Formula, Symmetry, Case, Method, "Near-Fermi-level density of states (DOS, window half-width ≈ 0.4 eV) [states/eV per atom]"
Ag5Pd5Sn2, Pmm2, Pmm2 order with 17% unlike pairs, WC, 0.396